zincblende ZnSe (space group No. 216), substitutional Mn impurity at the Zn site, 1/16 substitution | r²SCAN+rVV10 | total spin magnetic moment of the cell: 5 Bohr magnetons | maximum site-projected spin moment: 4.393 Bohr magnetons
Ba3 Cr2 S6 (space group No. 167), substitutional Sr impurity at the Ba site, 1/12 substitution | AM05 (remark: not the ground state) | total spin magnetic moment of the cell: 24 Bohr magnetons | maximum site-projected spin moment: 2.993 Bohr magnetons
Ba3Zr2TiO9 (space group P-3m1), neutral O vacancy (next to 2 Zr), 30-atom cell | EV93 (remark: doubtful: the moment doesn't fit the electron count, so bands are partly filled on this k-mesh) | total spin magnetic moment of the cell: 1.823 Bohr magnetons | maximum site-projected spin moment: 0.298 Bohr magnetons
MnCl4 (space group C2/c), neutral Mn vacancy, 30-atom cell | rVV10 | total spin magnetic moment of the cell: 13 Bohr magnetons | maximum site-projected spin moment: 2.582 Bohr magnetons
Ag1 F4 Rh1 (space group No. 65), substitutional Pd impurity at the Rh site, Pd doping level: 25% | r²SCAN+rVV10 (remark: doubtful) | total spin magnetic moment of the cell: 1 Bohr magnetons
scheelite-type SrCrO4, substitutional vanadium impurity at the Cr site, V doping level: 12.5% | BEEF-vdW | total spin magnetic moment of the cell: 1 Bohr magnetons | maximum site-projected spin moment: 0.186 Bohr magnetons
O6 Sb1 Sc1 Sr2 (space group No. 87), neutral Sb-on-Sr antisite, 30-atom simulation cell | r²SCAN+D3(BJ) | total spin magnetic moment of the cell: 1 Bohr magnetons | maximum site-projected spin moment: 0.234 Bohr magnetons
Ge1 Mn1 O5 Y1 (space group No. 2), neutral Y vacancy, 32-atom simulation cell | r²SCAN+rVV10 | total spin magnetic moment of the cell: 1 Bohr magnetons | maximum site-projected spin moment: 3.024 Bohr magnetons